Simulation summary

Task: estimate the PBEsol+D3 result for BaSrIn2O5 (barium strontium indium oxide) [Cc] (remark: doubtful: it includes the strain energy of another functional's geometry).
Answer: ΔH_f -2.30 eV/atom

Q: What does PET-OMat-S (machine-learned potential) give for NbCrMo4N6 (niobium chromium molybdenum nitride) [P3m1]?
A: The ΔH_f is -0.56 eV/atom.